Computed values

crystal	space group	case	theory	remark	result
tetragonal AlGa₃Pt₄La₂	P4̄m2	Ba on the La site (Ba_{La}), 1 of 8 replaced	DFT-PBEsol	-	substitution energy 1.14 eV
tetragonal Cs₂AsF₅(100) surface	I4mm	film thickness 6.6 Å	hybrid DFT (HSE06)	-	ionization potential 7.08 eV
rhombohedral ScLa₂(101̄0) surface	R32	film thickness 3.6 Å	hybrid DFT (HSE06)	doubtful: it includes the strain energy of another functional's geometry	surface energy 0.92 J/m²
trigonal InGeTe₃	P3̄1m	2D slab, 1-layer-thick film	PBEsol+D3(BJ)	doubtful: it includes the strain energy of another functional's geometry	energy of formation 0.04 eV per atom